Cu5(NH3)4(CN)6 (P2_1/c, No. 14)
functional: hybrid DFT (HSE06)
calculated minimum direct band gap: 3.05 eV

Na3Li2Co3N3 (P-62m, No. 189)
functional: hybrid DFT (HSE06)
calculated minimum direct band gap: 1.07 eV